First-principles data

Zr2PtBe2 (space group P4/mbm) / r2SCAN meta-GGA / permittivity at 633 nm (ε1) 3.3 / permittivity at 633 nm (ε2) 22
Sb2 Sc1 Y1 Zr2 (space group No. 107) / r2SCAN meta-GGA / permittivity at 633 nm (ε1) 1.8 / permittivity at 633 nm (ε2) 14
SrMg2Al (space group Cmcm) / r2SCAN meta-GGA / permittivity at 633 nm (ε1) -14 / permittivity at 633 nm (ε2) 28
Ga1 O1 Ti3 (space group No. 63) / r2SCAN meta-GGA / permittivity at 633 nm (ε1) 2.6 / permittivity at 633 nm (ε2) 21
CaIr6In6 (space group Immm) / r2SCAN meta-GGA / permittivity at 633 nm (ε1) -0.84 / permittivity at 633 nm (ε2) 17
C4 La3 Mg1 (space group No. 12) / r2SCAN meta-GGA / permittivity at 633 nm (ε1) 1.4 / permittivity at 633 nm (ε2) 12
Mg2AgAl2 (space group C2/m) / r2SCAN meta-GGA / permittivity at 633 nm (ε1) -26 / permittivity at 633 nm (ε2) 36
Hf3FeRu4 (space group P4/mmm) / r2SCAN meta-GGA / permittivity at 633 nm (ε1) 9.4 / permittivity at 633 nm (ε2) 27
ordered Ta₀.₅Nb₀.₅O₂ (space group No. 13) / r2SCAN meta-GGA / permittivity at 633 nm (ε1) 2.6 / permittivity at 633 nm (ε2) 8.0
Ag9 In1 Zn2 (space group No. 123) / r2SCAN meta-GGA / permittivity at 633 nm (ε1) -19 / permittivity at 633 nm (ε2) 8.6
Ag10 Sr1 Zn2 (space group No. 69) / r2SCAN meta-GGA / permittivity at 633 nm (ε1) -19 / permittivity at 633 nm (ε2) 7.8
Au4 Ba1 In6 (space group No. 187) / r2SCAN meta-GGA / permittivity at 633 nm (ε1) -18 / permittivity at 633 nm (ε2) 21
Pt9 Sb2 Zn1 (space group No. 123) / r2SCAN meta-GGA / permittivity at 633 nm (ε1) 15 / permittivity at 633 nm (ε2) 37
Hf2 Pd1 Sb1 (space group No. 11) / r2SCAN meta-GGA / permittivity at 633 nm (ε1) 5.3 / permittivity at 633 nm (ε2) 15
Si3 Sr1 Zn4 (space group No. 123) / r2SCAN meta-GGA / permittivity at 633 nm (ε1) 8.0 / permittivity at 633 nm (ε2) 27
Nb2 Pd1 Pt3 (space group No. 25) / r2SCAN meta-GGA / permittivity at 633 nm (ε1) 6.1 / permittivity at 633 nm (ε2) 24